Computed values

Compound & Symmetry & Functional & Remark & Result & measured \\
\hline
ordered SnTe$_{0.25}$Se$_{0.75}$ & Pm & HSE06 & - & calculated E$_{g}$ (direct) 1.20 eV; calculated band gap with SOC 0.76 eV & - \\
beta-Ga2O3 & C2/m & HSE06 & - & calculated E$_{g}$ (direct) 4.17 eV; calculated band gap with SOC 4.17 eV; mass per unit volume 5.91 g/cm^3; energy relative to the most stable decomposition products -315 meV per atom & smallest direct gap 4.9 eV (β, ARPES), band gap 4.6 eV (β), density 5.88 g/cm³ (beta) \\
ordered Ba$_{0.875}$Ca$_{0.125}$GeO$_{3}$ & P1 & HSE06 & - & calculated E$_{g}$ (direct) 5.50 eV; calculated band gap with SOC 5.39 eV; mass per unit volume 4.85 g/cm^3; energy relative to the most stable decomposition products 36 meV per atom & - \\
NaHoGeO4 & Pnma & HSE06 & 4f levels left out & calculated E$_{g}$ (direct) 5.65 eV & - \\
PbZrO$_{4}$ & P2/c & HSE06 & - & calculated E$_{g}$ (direct) 3.43 eV; calculated band gap with SOC 3.30 eV & - \\
AgAlP2Se6 & C2 & HSE06 & - & calculated E$_{g}$ (direct) 2.30 eV & - \\
ordered Bi$_{2}$Te$_{1.5}$Se$_{1.5}$ & R3m & HSE06 & - & calculated E$_{g}$ (direct) 0.48 eV; calculated band gap with SOC 0.25 eV & - \\
LiCa$_{3}$OsO$_{6}$ & R-3c & HSE06 & - & calculated E$_{g}$ (direct) 2.71 eV & - \\